DFT results

P4/nmm NdOCl(001) on P42/mnm TiO2(100) by r²SCAN+rVV10 -> work of interfacial separation 0.190 J/m2, smallest cross-interface atomic separation 2.91 angstrom, interface dipole potential 0.0792 eV
hexagonal WS2 (0001) on cubic InP (110), coincidence cell 3 by r²SCAN+rVV10 with HSE06 band edges -> valence band lineup (WS2 measured from InP) 0.0910 eV, conduction band lineup (WS2 measured from InP) 0.213 eV
trigonal Pr2O2Se (0001) on InSe (0001) [P-6m2] by r²SCAN+rVV10 with HSE06 band edges (remark: 4f levels left out) -> valence band lineup (Pr2O2Se measured from InSe) 0.988 eV, conduction band lineup (Pr2O2Se measured from InSe) 2.89 eV
AgCdAlTe3 (silver cadmium aluminum telluride) [Cm] by DD-r²SCANH with spin-orbit coupling -> theoretical band gap 1.46 eV
trigonal SrGeTeO6 (0001) on high-temperature hexagonal BaAl2O4 (0001) by r²SCAN+rVV10 with HSE06 band edges -> valence band lineup (SrGeTeO6 measured from BaAl2O4) -1.99 eV, conduction band lineup (SrGeTeO6 measured from BaAl2O4) -2.38 eV
ζ-Fe2N-type W2C (010) deposited on triclinic Ca2V2O7 (100) by r²SCAN+rVV10 with HSE06 band edges (remark: this method failed a lab check: a barrier's change between two metals on one substrate) -> n-type barrier height 0.997 eV, p-type barrier height 3.51 eV
Pm-3m KTaO3(110) on P21/c Pb2O3(100) by r²SCAN+rVV10 with HSE06 band edges -> valence band lineup (KTaO3 measured from Pb2O3) -1.46 eV, conduction band lineup (KTaO3 measured from Pb2O3) -0.0225 eV
P21/c As2Se3(010) on P63/mmc MoSe2(0001) by r²SCAN+rVV10 with HSE06 band edges -> valence band lineup (As2Se3 measured from MoSe2) -0.256 eV, conduction band lineup (As2Se3 measured from MoSe2) 0.308 eV
cubic V3Sn (100)/monoclinic ScNbO4 (010) by r²SCAN+rVV10 (remark: this method failed a lab check: work of separation) -> work of interfacial separation 2.18 J/m2
Pb (111)/SiO2 (0001) (quartz type) interface by r²SCAN+rVV10 (remark: this method failed a lab check: a work of adhesion's change between two substrates) -> work of separation (WoS) 0.220 J/m2, adhesion energy Wad (capped at twice the metal's surface energy) 0.224 J/m2, θc 121 degrees; vs measured: Pb on SiO2: work of adhesion 0.218 J/m² (1198 K, liquid metal, in Ar, sessile drop)
W/In2AsP (110) contact by r2SCAN -> γ_int 1.57 J/m2
vertical HfNI/SnSe2 heterostructure of monolayers by r²SCAN+rVV10 with HSE06 band edges (remark: this method failed a lab check: barrier for holes) -> valence band lineup (SnSe2 measured from HfNI) -1.28 eV
cubic AlSb (100) on tetragonal FeGa3 (001) by r²SCAN+rVV10 with HSE06 band edges -> valence band lineup (AlSb measured from FeGa3) 0.260 eV, conduction band lineup (AlSb measured from FeGa3) 0.893 eV
trigonal BaMg2P2 (0001) on hexagonal WSe2 (0001) by r²SCAN+rVV10 with HSE06 band edges -> valence band lineup (BaMg2P2 measured from WSe2) 0.607 eV, conduction band lineup (BaMg2P2 measured from WSe2) 0.948 eV
Fm-3m Pt(110) on R-3m NaErS2(0001), fit 3 by r²SCAN+rVV10 (remark: this method failed a lab check: work of separation) -> work of interfacial separation 0.926 J/m2
tetragonal CrO2 (101)/cubic LaB6 (111) by r²SCAN+rVV10 -> work of interfacial separation 2.21 J/m2, smallest cross-interface atomic separation 1.40 angstrom, work function difference (CrO2 minus LaB6) 2.08 eV
Cmc21 K2S3(110) on I-42d MgGeAs2(100) by r²SCAN+rVV10 -> work of interfacial separation 0.529 J/m2, smallest cross-interface atomic separation 2.34 angstrom, interface dipole potential -1.09 eV
Pm-3m AuZn(110) on P42/mnm MgH2(110) by r²SCAN+rVV10 with HSE06 band edges (remark: this method failed a lab check: a barrier's change between two metals on one substrate) -> n-type barrier height 1.82 eV, p-type barrier height 3.06 eV
trigonal Ge2Sb2Te5 (0001) on polar orthorhombic ZrO2 (100) by r²SCAN+rVV10 with HSE06 band edges -> valence band lineup (Ge2Sb2Te5 measured from ZrO2) 3.49 eV, conduction band lineup (Ge2Sb2Te5 measured from ZrO2) -1.68 eV
Pnnm RuP2(010) on P63mc ZnO(11-20) by r²SCAN+rVV10 with HSE06 band edges -> valence band lineup (RuP2 measured from ZnO) 1.55 eV, conduction band lineup (RuP2 measured from ZnO) 0.0698 eV
two-layer CaHBr by r²SCAN+rVV10 (remark: this method failed a lab check: normal stiffness) -> layer-breathing force constant per unit area (Kz) 34.0 GPa/nm
cubic CdSe (110) on cubic BaSnO3 (110), coincidence cell 4 by r²SCAN+rVV10 with HSE06 band edges -> valence band lineup (CdSe measured from BaSnO3) 1.27 eV, conduction band lineup (CdSe measured from BaSnO3) 0.0806 eV
I4/mmm ZrAl3(001) on I4mm BaSrTi2O6(110) [perovskite (100)] by r²SCAN+rVV10 (remark: this method failed a lab check: work of separation) -> work of interfacial separation 2.59 J/m2
In0.0625Ga0.9375As/Al0.5625Ga0.4375As0.9375Sb0.0625 on GaAs(001) by HSE06 with spin–orbit coupling -> conduction band lineup (Al0.5625Ga0.4375As0.9375Sb0.0625 measured from In0.0625Ga0.9375As) 0.386 eV, valence band lineup (In0.0625Ga0.9375As measured from Al0.5625Ga0.4375As0.9375Sb0.0625) 0.206 eV, theoretical band gap of In0.0625Ga0.9375As 1.19 eV, theoretical band gap of Al0.5625Ga0.4375As0.9375Sb0.0625 1.78 eV
NiAl(110) on Al2O3(01−12) (corundum structure) by r²SCAN+rVV10 (remark: this method failed a lab check: a work of adhesion's change between two substrates) -> work of separation (WoS) 1.20 J/m2, adhesion energy Wad (capped at twice the metal's surface energy) 1.20 J/m2, θc 113 degrees
vertical BiI3/GeSe heterostructure of monolayers by r²SCAN+rVV10 with HSE06 band edges -> conduction band lineup (BiI3 measured from GeSe) -1.44 eV
rhombohedral BaTiO3 (11-20)/tetragonal HgCdTe2 (100) [zincblende (110)] by r²SCAN+rVV10 -> work of interfacial separation 0.489 J/m2, smallest cross-interface atomic separation 2.29 angstrom, interface dipole potential -0.823 eV
Rh (001)/HfO2 (001) (baddeleyite type) interface by r²SCAN+rVV10 -> metal–substrate distance 1.60 angstrom
Zn0.1875Mg0.8125Se0.625Te0.375/GaSb heterojunction, coherently strained to (110)-oriented GaSb by HSE06 with spin–orbit coupling -> valence band lineup (Zn0.1875Mg0.8125Se0.625Te0.375 measured from GaSb) -1.77 eV, theoretical band gap of Zn0.1875Mg0.8125Se0.625Te0.375 2.62 eV, theoretical band gap of GaSb 0.593 eV
In4Bi3Sb [P-43m], partner: MgO(001), face: (1 1 0) by r²SCAN+rVV10 -> r2SCAN+rVV10 work of adhesion to MgO(001) 0.25 J/m2
orthorhombic V2B3 (010) deposited on hexagonal WSe2 (0001) by r²SCAN+rVV10 with HSE06 band edges (remark: this method failed a lab check: a barrier's change between two metals on one substrate) -> n-type barrier height 0.449 eV, p-type barrier height 0.967 eV
hexagonal Zn (0001)/hexagonal BN (0001) by r²SCAN+rVV10 (remark: this method failed a lab check: work of separation) -> work of interfacial separation 0.394 J/m2